hexagonal ordered Mg<sub>0.75</sub>Cd<sub>0.25</sub> (space group P6<sub>3</sub>/mmc, No. 194), neutral magnesium on the cadmium site, 24-atom host supercell by r²SCAN+D3(BJ) → density of states within about 0.4 eV of the Fermi energy 0.310 states/eV per atom
monoclinic TiGeSi (space group P2, No. 3), substitutional scandium on the titanium site (next to 5 Ge, 5 Si and 4 Ti), x_Sc = 8.33% by PBE → density of states within about 0.4 eV of the Fermi energy 0.403 states/eV per atom
orthorhombic Co<sub>2</sub>Ni<sub>2</sub>Si<sub>7</sub>Ge (space group Fmm2, No. 42), neutral boron interstitial, 24-atom host supercell by PBE → density of states within about 0.4 eV of the Fermi energy 0.244 states/eV per atom
tetragonal SrAl<sub>4</sub> (space group I4/mmm, No. 139), substitutional lanthanum on the strontium site, sublattice concentration 1/5 by PBEsol → density of states within about 0.4 eV of the Fermi energy 0.335 states/eV per atom
trigonal Co<sub>9</sub>Cu<sub>5</sub> (space group P3m1, No. 156), substitutional iron on the cobalt site (site 9 of 9), x_Fe = 11.1% by rev-vdW-DF2 → density of states within about 0.4 eV of the Fermi energy 0.885 states/eV per atom, spin polarization near E<sub>F</sub> -49.05 %, net spin magnetisation per cell 14.56 Bohr magnetons, highest spin moment of any atom 2.190 Bohr magnetons
CuFe2O4 (space group I41/amd), Au substituting for Cu, 1 in 4 by PW91 → density of states within about 0.4 eV of the Fermi energy 0.755 states/eV per atom, spin polarization near E<sub>F</sub> -86.36 %, net spin magnetisation per cell 12 Bohr magnetons, highest spin moment of any atom 1.403 Bohr magnetons
tetragonal TaSiAs (space group P4/nmm, No. 129) by PBEsol → density of states within about 0.4 eV of the Fermi energy 0.250 states/eV per atom
orthorhombic ordered Zr<sub>0.5</sub>Ti<sub>0.5</sub>Si<sub>2</sub> (space group F222, No. 22), neutral boron interstitial, 36-atom host supercell by r2SCAN → density of states within about 0.4 eV of the Fermi energy 0.266 states/eV per atom
WZrSb2Cl2 (space group P-6m2), neutral W-on-Sb antisite, 24-atom cell by rev-vdW-DF2 → density of states within about 0.4 eV of the Fermi energy 0.310 states/eV per atom
Ni2SbTe2 (space group P63/mmc), neutral Te vacancy, 30-atom cell by r²SCAN+rVV10 → density of states within about 0.4 eV of the Fermi energy 0.512 states/eV per atom
monoclinic Ti<sub>5</sub>CN<sub>4</sub> (space group C2/m, No. 12) by PBEsol → density of states within about 0.4 eV of the Fermi energy 0.363 states/eV per atom
rock-salt TiN (space group Fm-3m), Zr substituting for Ti, 12.5% Zr by PBEsol → density of states within about 0.4 eV of the Fermi energy 0.403 states/eV per atom
tetragonal Ta<sub>2</sub>AgAl<sub>5</sub> (space group P4/mmm, No. 123), substitutional lead on the silver site, sublattice concentration 1/4 by revPBE → density of states within about 0.4 eV of the Fermi energy 0.385 states/eV per atom
monoclinic VSnSe<sub>4</sub> (space group P2/m, No. 10), neutral copper interstitial, 24-atom host supercell by PBE+D3(BJ) → density of states within about 0.4 eV of the Fermi energy 0.482 states/eV per atom, spin polarization near E<sub>F</sub> 8.60 %, net spin magnetisation per cell 0.777 Bohr magnetons, highest spin moment of any atom 1.139 Bohr magnetons
Ge2SbGaTe5 (space group P3m1), P substituting for Te (next to 3 Ge and 3 Sb), 5% P by rev-vdW-DF2 → density of states within about 0.4 eV of the Fermi energy 0.342 states/eV per atom
Pd2SiGe (space group Pmc21) by MS2 → density of states within about 0.4 eV of the Fermi energy 0.258 states/eV per atom
orthorhombic Hf<sub>2</sub>NbTi<sub>5</sub>Si<sub>8</sub> (space group Pmm2, No. 25), substitutional sodium on the hafnium site (site 1 of 2), sublattice concentration 1/4 by LDA → density of states within about 0.4 eV of the Fermi energy 0.604 states/eV per atom
rhombohedral MgHf (space group R-3m, No. 166) by LAK → density of states within about 0.4 eV of the Fermi energy 0.650 states/eV per atom
Cu3Sn (space group P63/mmc), Co substituting for Cu, 16.7% Co by r2SCAN (remark: doubtful: the cell isn't fully relaxed) → density of states within about 0.4 eV of the Fermi energy 0.385 states/eV per atom, spin polarization near E<sub>F</sub> -26.25 %, net spin magnetisation per cell 1.653 Bohr magnetons, highest spin moment of any atom 1.618 Bohr magnetons
β-tin Si (space group I41/amd) by PBEsol → density of states within about 0.4 eV of the Fermi energy 0.358 states/eV per atom
orthorhombic Ti<sub>2</sub>V<sub>4</sub>TaNbSi<sub>8</sub> (space group Amm2, No. 38) by r2SCAN → density of states within about 0.4 eV of the Fermi energy 0.552 states/eV per atom
monoclinic NbMoS<sub>4</sub> (space group Cm, No. 8), substitutional phosphorus on the sulfur site (site 3 of 4), sublattice concentration 1/24 by rVV10 → density of states within about 0.4 eV of the Fermi energy 0.557 states/eV per atom
tetragonal Pb<sub>2</sub>CSe<sub>2</sub> (space group I-4m2, No. 119), substitutional nitrogen on the carbon site, sublattice concentration 1/5 by PBE+D3(BJ) → density of states within about 0.4 eV of the Fermi energy 0.334 states/eV per atom
trigonal ZrPtS<sub>2</sub>Se<sub>2</sub> (space group P3m1, No. 156) by LAK → density of states within about 0.4 eV of the Fermi energy 0.066 states/eV per atom
NbW3S8 (space group Pmm2), neutral S vacancy (site 2 of 4), 24-atom cell by r2SCAN → density of states within about 0.4 eV of the Fermi energy 0.169 states/eV per atom
hexagonal Zr<sub>2</sub>Fe<sub>3</sub>Ga (space group P6<sub>3</sub>/mmc, No. 194), substitutional tin on the gallium site, sublattice concentration 1/6 by r2SCAN → density of states within about 0.4 eV of the Fermi energy 0.601 states/eV per atom, spin polarization near E<sub>F</sub> -12.33 %, net spin magnetisation per cell 24.55 Bohr magnetons, highest spin moment of any atom 2.096 Bohr magnetons
TiVRuC (space group P-3m1) by PBEsol → density of states within about 0.4 eV of the Fermi energy 0.690 states/eV per atom, G<sub>Hill</sub> 75.62 GPa, E<sub>Hill</sub> 205.8 GPa, elastic constant C<sub>11</sub> 421.2 GPa, elastic constant C<sub>12</sub> 163.3 GPa, elastic constant C<sub>13</sub> 150.5 GPa
hexagonal NbWS<sub>2</sub>Se<sub>2</sub> (space group P-6m2, No. 187) by LDA (remark: doubtful) → density of states within about 0.4 eV of the Fermi energy 0.400 states/eV per atom
tetragonal LaHg (space group P4/mmm, No. 123), substitutional aluminum on the mercury site, doped at 1 in 16, biaxially strained by +3% in the (001) plane by LDA → density of states within about 0.4 eV of the Fermi energy 1.059 states/eV per atom
tetragonal tungsten silicide, substitutional gallium on the silicon site, x_Ga = 10% by PBE (remark: doubtful) → density of states within about 0.4 eV of the Fermi energy 0.211 states/eV per atom
orthorhombic TiPtSi<sub>2</sub> (space group Pmn2<sub>1</sub>, No. 31) by PBEsol → density of states within about 0.4 eV of the Fermi energy 0.422 states/eV per atom
mackinawite (ferrous sulfide), substitutional antimony on the iron site, sublattice concentration 1/16 by rVV10 (remark: doubtful: the cells may be in different spin or electronic states, so their differences needn't come from the stated change) → density of states within about 0.4 eV of the Fermi energy 0.593 states/eV per atom